compound & space group & functional & result \\
\hline
ordered Cd0.2Zn0.8S0.4Se0.6 & No. 160 & PET-OMat-S (machine-learned potential) & elastic stiffness coefficient c44 22.21 GPa; Poisson's ratio from the Hill-averaged bulk and shear moduli 0.304; longitudinal sound velocity v_l (polycrystalline) 4.356 km s⁻¹; transverse elastic wave velocity in the polycrystal 2.312 km s⁻¹; θ_D^el 268.9 K \\
Al5CuSe6S2 & No. 160 & PET-MAD-S 1.6 (machine-learned potential) & elastic stiffness coefficient c44 36.20 GPa; Poisson's ratio from the Hill-averaged bulk and shear moduli 0.293; longitudinal sound velocity v_l (polycrystalline) 5.536 km s⁻¹; transverse elastic wave velocity in the polycrystal 2.996 km s⁻¹; θ_D^el 366.2 K \\
Co7Ag & No. 225 & PBEsol & elastic stiffness coefficient c44 145.4 GPa; highest spin magnetic moment among all atomic sites 1.682 Bohr magnetons; Poisson's ratio from the Hill-averaged bulk and shear moduli 0.304; longitudinal sound velocity v_l (polycrystalline) 6.026 km s⁻¹; transverse elastic wave velocity in the polycrystal 3.197 km s⁻¹; θ_D^el 475.2 K \\
CoCuAl & No. 107 & PET-OMat-S (machine-learned potential) & elastic stiffness coefficient c44 113.6 GPa; Poisson's ratio from the Hill-averaged bulk and shear moduli 0.306; longitudinal sound velocity v_l (polycrystalline) 5.918 km s⁻¹; transverse elastic wave velocity in the polycrystal 3.128 km s⁻¹; θ_D^el 455.5 K \\
Ti4AlN4 & No. 87 & PET-OMat-S (machine-learned potential) & elastic stiffness coefficient c44 137.6 GPa; Poisson's ratio from the Hill-averaged bulk and shear moduli 0.246; longitudinal sound velocity v_l (polycrystalline) 8.939 km s⁻¹; transverse elastic wave velocity in the polycrystal 5.185 km s⁻¹; θ_D^el 783.2 K \\
CrRu3 & No. 221 & BEEF-vdW & elastic stiffness coefficient c44 215.5 GPa; Poisson's ratio from the Hill-averaged bulk and shear moduli 0.264; longitudinal sound velocity v_l (polycrystalline) 6.698 km s⁻¹; transverse elastic wave velocity in the polycrystal 3.792 km s⁻¹; θ_D^el 527.5 K \\
TiMo5Al2 & No. 115 & SevenNet-l3i5 (machine-learned potential) & elastic stiffness coefficient c44 64.47 GPa; Poisson's ratio from the Hill-averaged bulk and shear moduli 0.352; longitudinal sound velocity v_l (polycrystalline) 6.433 km s⁻¹; transverse elastic wave velocity in the polycrystal 3.076 km s⁻¹; θ_D^el 414.3 K \\
ordered Mg0.2Hg0.8S0.8Te0.2 & No. 119 & MACE-MPA-0 (machine-learned potential) & elastic stiffness coefficient c44 19.65 GPa; Poisson's ratio from the Hill-averaged bulk and shear moduli 0.358; longitudinal sound velocity v_l (polycrystalline) 3.172 km s⁻¹; transverse elastic wave velocity in the polycrystal 1.490 km s⁻¹; θ_D^el 164.3 K \\
Nb2Co2GaBi & No. 122 & MACE-MPA-0 (machine-learned potential) & elastic stiffness coefficient c44 68.59 GPa; Poisson's ratio from the Hill-averaged bulk and shear moduli 0.317; longitudinal sound velocity v_l (polycrystalline) 5.380 km s⁻¹; transverse elastic wave velocity in the polycrystal 2.786 km s⁻¹; θ_D^el 359.1 K \\
Sn4HgSe5 & No. 139 & PET-OMat-S (machine-learned potential) & elastic stiffness coefficient c44 8.42 GPa; Poisson's ratio from the Hill-averaged bulk and shear moduli 0.323; longitudinal sound velocity v_l (polycrystalline) 3.245 km s⁻¹; transverse elastic wave velocity in the polycrystal 1.661 km s⁻¹; θ_D^el 184.1 K \\
ordered Mg0.6Hg0.4Se & No. 119 & MACE-MPA-0 (machine-learned potential) & elastic stiffness coefficient c44 22.89 GPa; Poisson's ratio from the Hill-averaged bulk and shear moduli 0.333; longitudinal sound velocity v_l (polycrystalline) 3.506 km s⁻¹; transverse elastic wave velocity in the polycrystal 1.754 km s⁻¹; θ_D^el 191.3 K \\
Ba2RuN2 & No. 139 & PBEsol & elastic stiffness coefficient c44 16.92 GPa; Poisson's ratio from the Hill-averaged bulk and shear moduli 0.323; longitudinal sound velocity v_l (polycrystalline) 3.965 km s⁻¹; transverse elastic wave velocity in the polycrystal 2.026 km s⁻¹; θ_D^el 241.9 K \\